Computed values

Task: estimate the scalar-relativistic r²SCAN result for the Mn–As pair (neutral atoms, isolated) (positive sign corresponds to δ+ on As, lowest electronic state obtained).
Answer: dipole moment at R = 2 Å -3.38 D and dipole moment at R = 2.2 Å -3.81 D

Q: What does PBE0-D3(BJ) give for gaseous BMe2(CH2SiMe3)?
A: The dipole moment μ is 0.40 D, the ε$_{HOMO}$ is -7.90 eV, the computed ΔE$_{HOMO}$-LUMO is 7.60 eV, the zero-point vibrational energy (ZPVE) is 565.3 kJ/mol, the S° at T = 298 K is 478 J/(mol K) and the harmonic ν̃ of the most intense IR band is 1204 cm-1.

Q: What does scalar-relativistic r²SCAN give for the Rb–Sn pair (neutral atoms, isolated) (positive sign corresponds to δ+ on Sn, lowest electronic state obtained)?
A: The dipole moment at R = 1.3 Å is -6.68 D, the dipole moment at R = 1.4 Å is -6.88 D, the dipole moment at R = 1.5 Å is -6.99 D, the dipole moment at R = 1.6 Å is -7.05 D, the dipole moment at R = 1.8 Å is -7.11 D and the dipole moment at R = 2 Å is -7.17 D.

Q: What does PBE0-D3(BJ) give for gaseous ZrCl4(OH2)?
A: The dipole moment μ is 4.37 D, the ε$_{HOMO}$ is -9.07 eV, the computed ΔE$_{HOMO}$-LUMO is 6.61 eV, the zero-point vibrational energy (ZPVE) is 78.6 kJ/mol, the S° at T = 298 K is 432 J/(mol K) and the harmonic ν̃ of the most intense IR band is 432 cm-1.

Task: estimate the PBE0-D3(BJ) result for gaseous Pb(OEt)2.
Answer: dipole moment μ 2.67 D, ε$_{HOMO}$ -7.14 eV, computed ΔE$_{HOMO}$-LUMO 5.08 eV, zero-point vibrational energy (ZPVE) 364.4 kJ/mol, S° at T = 298 K 437 J/(mol K) and harmonic ν̃ of the most intense IR band 1128 cm-1

Task: estimate the PBE0-D3(BJ) result for gaseous [Ge(OMe)2]2.
Answer: dipole moment μ 0.02 D, ε$_{HOMO}$ -6.72 eV, computed ΔE$_{HOMO}$-LUMO 5.63 eV, zero-point vibrational energy (ZPVE) 442.7 kJ/mol, S° at T = 298 K 535 J/(mol K) and harmonic ν̃ of the most intense IR band 1084 cm-1

Task: estimate the scalar-relativistic r²SCAN result for the K–Au pair (neutral atoms, isolated) (positive sign corresponds to δ+ on Au, lowest electronic state obtained).
Answer: dipole moment at R = 0.7 Å -1.81 D, dipole moment at R = 0.8 Å -0.56 D, dipole moment at R = 0.9 Å -1.06 D, dipole moment at R = 1 Å -2.02 D, dipole moment at R = 1.1 Å -3.04 D and dipole moment at R = 1.2 Å -3.98 D

Task: estimate the PBE0-D3(BJ) result for gaseous [W(OMe)5]2 (remark: a ground state's spin is unsure).
Answer: dipole moment μ 0.01 D, ε$_{HOMO}$ -4.75 eV, computed ΔE$_{HOMO}$-LUMO 3.36 eV, zero-point vibrational energy (ZPVE) 1108.6 kJ/mol, S° at T = 298 K 904 J/(mol K) and harmonic ν̃ of the most intense IR band 1111 cm-1

Q: What does scalar-relativistic r²SCAN give for the Cl–Sn pair (neutral atoms, isolated) (positive sign corresponds to δ+ on Sn, lowest electronic state obtained)?
A: The dipole moment at R = 0.25 Å is 2.35 D, the dipole moment at R = 0.3 Å is 3.27 D, the dipole moment at R = 0.35 Å is -2.98 D, the dipole moment at R = 0.4 Å is -3.59 D, the dipole moment at R = 0.45 Å is -2.88 D and the dipole moment at R = 0.5 Å is -2.42 D.

Q: What does scalar-relativistic r²SCAN give for the Ar–Sc pair (neutral atoms, isolated) (positive sign corresponds to δ+ on Sc, lowest electronic state obtained)?
A: The dipole moment at R = 0.5 Å is 3.17 D, the dipole moment at R = 0.6 Å is 0.41 D, the dipole moment at R = 0.7 Å is 0.54 D, the dipole moment at R = 0.8 Å is 0.97 D, the dipole moment at R = 0.9 Å is 1.04 D and the dipole moment at R = 1 Å is 0.88 D.

Task: estimate the ωB97M-V without VV10//ωB97X-D3(BJ) result for gaseous NbF2 (name: niobium difluoride).
Answer: permanent dipole moment 0.53 D

Q: What does ωB97M-V without VV10//ωB97X-D3(BJ) give for gaseous SbCl2(OEt) (name: dichloro(ethoxo)antimony)?
A: The permanent dipole moment is 1.61 D.

Q: What does ωB97M-V without VV10//ωB97X-D3(BJ) give for gaseous HfF4(thf) (name: tetrafluoro(tetrahydrofuran)hafnium)?
A: The permanent dipole moment is 6.88 D.

Task: estimate the ωB97X-D3(BJ) result for gaseous Si(NH2)3(cyclo[C(CH2CH3)CHCHCHCH]).
Answer: total dipole moment 1.06 D

Q: What does scalar-relativistic r²SCAN give for an isolated pair of neutral Fe and Ru atoms (lowest electronic state found, positive if the Ru end is positive)?
A: The dipole moment at R = 2 Å is 0.10 D.

Task: estimate the PBE0-D3(BJ) result for gaseous W(CO)5(N2).
Answer: dipole moment μ 1.47 D, ε$_{HOMO}$ -7.00 eV, computed ΔE$_{HOMO}$-LUMO 4.84 eV, zero-point vibrational energy (ZPVE) 131.7 kJ/mol, S° at T = 298 K 489 J/(mol K) and harmonic ν̃ of the most intense IR band 2081 cm-1

Q: What does scalar-relativistic r²SCAN give for an isolated pair of neutral Br and Tl atoms (lowest electronic state found, positive if the Tl end is positive)?
A: The dipole moment at R = 0.8 Å is -3.20 D, the dipole moment at R = 0.9 Å is -2.32 D, the dipole moment at R = 1 Å is -2.12 D, the dipole moment at R = 1.1 Å is -2.09 D, the dipole moment at R = 1.2 Å is -2.12 D and the dipole moment at R = 1.3 Å is -2.16 D.

Q: What does PBE0-D3(BJ) give for gaseous CdEt2?
A: The dipole moment μ is 0.15 D, the ε$_{HOMO}$ is -6.25 eV, the computed ΔE$_{HOMO}$-LUMO is 5.82 eV, the zero-point vibrational energy (ZPVE) is 337.1 kJ/mol, the S° at T = 298 K is 386 J/(mol K) and the harmonic ν̃ of the most intense IR band is 3019 cm-1.

Q: What does ωB97M-V without VV10//ωB97X-D3(BJ) give for gaseous FeCl(CO)4 (name: tetracarbonylchloroiron)?
A: The permanent dipole moment is 3.46 D.

Task: estimate the ωB97M-V without VV10//ωB97X-D3(BJ) result for gaseous RhCp(C2H4)2 (name: (cyclopentadienyl)bis(ethylene)rhodium).
Answer: permanent dipole moment 0.70 D

Q: What does rev-vdW-DF2 give for gaseous Sc(iPr-guan)3 (from the crystal with space group P-1, 2 formula units per primitive cell)?
A: The permanent dipole moment is 0.01 D, the lowest harmonic frequency is 36 cm-1 and the average scandium–nitrogen bond length is 2.230 Å.

Task: estimate the ωB97M-V without VV10//ωB97X-D3(BJ) result for gaseous InCl(AsH3) (name: (arsine)chloroindium).
Answer: permanent dipole moment 3.25 D

Task: estimate the PBE0-D3(BJ) result for gaseous AsMe2(OtBu).
Answer: dipole moment μ 0.47 D, ε$_{HOMO}$ -6.58 eV, computed ΔE$_{HOMO}$-LUMO 6.42 eV, zero-point vibrational energy (ZPVE) 523.7 kJ/mol, S° at T = 298 K 450 J/(mol K) and harmonic ν̃ of the most intense IR band 1224 cm-1

Task: estimate the PBE0-D3(BJ) result for gaseous ZnMe(OCH2CF3).
Answer: dipole moment μ 1.83 D, ε$_{HOMO}$ -7.88 eV, computed ΔE$_{HOMO}$-LUMO 7.29 eV, zero-point vibrational energy (ZPVE) 217.4 kJ/mol, S° at T = 298 K 422 J/(mol K) and harmonic ν̃ of the most intense IR band 1204 cm-1

Q: What does ωB97M-V without VV10//ωB97X-D3(BJ) give for gaseous ZrCl(OMe)2 (name: chlorodimethoxozirconium)?
A: The permanent dipole moment is 3.54 D.

Q: What does ωB97M-V without VV10//ωB97X-D3(BJ) give for gaseous PF2Cl (name: chlorodifluorophosphine)?
A: The permanent dipole moment is 0.96 D and the static electronic polarizability (α$_{xx}$ + α$_{yy}$ + α$_{zz}$)/3 is 6.04 Å^3.

Q: What does ωB97X-D3(BJ) give for gaseous MoO2(OSi(NH2)3)Br?
A: The total dipole moment is 6.37 D.

Task: estimate the ωB97X-D3(BJ) result for gaseous W(OSiH2OSiH2OSiH2Cl)Cl4.
Answer: total dipole moment 4.12 D

Task: estimate the PBE0-D3(BJ) result for gaseous TaMeF4.
Answer: dipole moment μ 1.69 D, ε$_{HOMO}$ -9.64 eV, computed ΔE$_{HOMO}$-LUMO 7.38 eV, zero-point vibrational energy (ZPVE) 115.8 kJ/mol, S° at T = 298 K 382 J/(mol K) and harmonic ν̃ of the most intense IR band 713 cm-1

Task: estimate the ωB97M-V without VV10//ωB97X-D3(BJ) result for gaseous SiClI3 (name: chlorotriiodosilane).
Answer: permanent dipole moment 0.40 D

Q: What does ωB97X-D3(BJ) give for gaseous WOF3I?
A: The total dipole moment is 1.15 D.

Task: estimate the ωB97M-V without VV10//ωB97X-D3(BJ) result for gaseous MoF5(NHtBu) (name: (tert-butylamido)pentafluoromolybdenum).
Answer: permanent dipole moment 5.69 D